lithium magnesium manganese oxide (LiMg2MnO4) in Cmce, orthorhombic was studied in PBE, where its density equals 3.86 g/cm³, its energy above competing phases equals -6 meV/atom and its cohesive energy equals 4.90 eV/atom.
lutetium aluminum silicide (LuAlSi) in Cmcm, orthorhombic was studied in r2SCAN, where its density equals 6.94 g/cm³, its energy above competing phases equals -7 meV/atom, its cohesive energy equals 4.82 eV/atom and its states at Fermi level equals 0.26 per eV per atom.
palladium(II) bromide (PdBr2) in C2/m, monoclinic was studied in r2SCAN+rVV10, where its density equals 5.52 g/cm³, its energy above competing phases equals 37 meV/atom and its cohesive energy equals 2.83 eV/atom. Experimentally, PdBr2 (P21/c) has a density of 5.17 g/cm³ (289 K) and a cohesive energy of 2.47 eV per atom (heats of formation).
cesium nickel palladium chloride (Cs2NiPdCl6) in Fm-3m, cubic was studied in r2SCAN+U+rVV10, where its density equals 4.37 g/cm³ and its energy above competing phases equals 60 meV/atom.
Ti2FeNi in P4/mmm was studied in r2SCAN, where its density equals 6.55 g/cm³, its energy above competing phases equals 21 meV/atom, its cohesive energy equals 4.96 eV/atom and its states at Fermi level equals 0.92 per eV per atom.
Cs2LuRe(CN)6 in Fm-3m, cubic (no spin) was studied in r2SCAN, where its density equals 3.96 g/cm³ and its cohesive energy equals 6.02 eV/atom.
lithium osmium tungsten oxide (LiOsWO6) in P-421m, tetragonal was studied in r2SCAN, where its density equals 8.13 g/cm³, its energy above competing phases equals 32 meV/atom and its cohesive energy equals 5.71 eV/atom.
Within r2SCAN, CsLiSO4 in P31c is found to have a density of 3.42 g/cm³, an energy above competing phases of 10 meV/atom and a cohesive energy of 4.42 eV/atom.
Within r2SCAN+rVV10, zabuyelite (lithium carbonate) is found to have a density of 2.11 g/cm³ and a cohesive energy of 5.29 eV/atom. In the lab, it shows a density of 2.11 g/cm³ (monoclinic, 298 K).
ordered Cs0.75Rb0.25O in C2, monoclinic was studied in r2SCAN, where its density equals 4.51 g/cm³, its energy above competing phases equals 15 meV/atom and its cohesive energy equals 2.89 eV/atom.
Within r2SCAN+rVV10, CdSiTe3 in C2/m, monoclinic is found to have a density of 5.07 g/cm³, an energy above competing phases of 54 meV/atom and a cohesive energy of 2.91 eV/atom.
Within r2SCAN, elpasolite Cs2NaBiF6 in Fm-3m is found to have a density of 5.29 g/cm³ and a cohesive energy of 3.86 eV/atom.
rubidium bismuth oxide (Rb3BiO4) in P2/c, monoclinic was studied in PBE, where its density equals 5.38 g/cm³, its energy above competing phases equals 57 meV/atom and its cohesive energy equals 3.36 eV/atom.
Within r2SCAN, intermetallic LiMn3Pt2Sn3 in Imm2, orthorhombic is found to have a density of 8.57 g/cm³, a cohesive energy of 3.94 eV/atom and a states at Fermi level of 0.47 per eV per atom.
Within r2SCAN, K2AuOI in Pmma is found to have a density of 5.22 g/cm³, an energy above competing phases of 53 meV/atom and a cohesive energy of 3.05 eV/atom.
Ba3Sn2O5(OH)4 in P-1, triclinic was studied in r2SCAN+rVV10, where its density equals 6.14 g/cm³ and its cohesive energy equals 4.82 eV/atom.
cobalt manganese fluoride (CoMn2F6) in P2/m, monoclinic was studied in r2SCAN+U, where its density equals 4.16 g/cm³.
Within PBEsol, zirconium monohydride (ZrH) in Pm-3, cubic is found to have a density of 6.36 g/cm³ and a states at Fermi level of 0.28 per eV per atom.
intermetallic Rh3Al4 in P4/mmm, tetragonal was studied in PBE, where its density equals 6.61 g/cm³, its cohesive energy equals 5.32 eV/atom and its states at Fermi level equals 0.38 per eV per atom.
cadmium gallium antimonide (Cd3GaSb3) in Pnma, orthorhombic was studied in r2SCAN+rVV10, where its density equals 6.09 g/cm³, its energy above competing phases equals 70 meV/atom, its cohesive energy equals 2.24 eV/atom and its states at Fermi level equals 0.13 per eV per atom.
Within r2SCAN+rVV10, sodium lead bismuth chloride (NaPbBiCl6) in P-6, hexagonal is found to have a density of 5.10 g/cm³, an energy above competing phases of 12 meV/atom and a cohesive energy of 3.12 eV/atom.
Within r2SCAN, intermetallic GdHgCd2 in Cmcm, orthorhombic is found to have a density of 10.23 g/cm³, an energy above competing phases of 9 meV/atom, a cohesive energy of 2.01 eV/atom and a states at Fermi level of 0.47 per eV per atom.
sodium nickel oxide (Na3NiO3) in C2/m, monoclinic was studied in r2SCAN, where its density equals 3.17 g/cm³, its energy above competing phases equals 30 meV/atom and its cohesive energy equals 3.70 eV/atom.
Within r2SCAN, scandium beryllium germanide (Sc4Be3Ge4) in Pmm2, orthorhombic is found to have a density of 4.55 g/cm³, an energy above competing phases of 65 meV/atom, a cohesive energy of 4.55 eV/atom and a states at Fermi level of 0.47 per eV per atom.